{"formula": "gaseous SnS2⁺", "case": "doublet, cation of: tin disulfide", "xc": "ωB97X-D3(BJ)", "shortest Sn–S bond length (central atom to ligand) [angstrom]": 2.125, "max. central atom-ligand distance d(Sn-S) [angstrom]": 2.269, "S-Sn-S bond angle [°]": 180}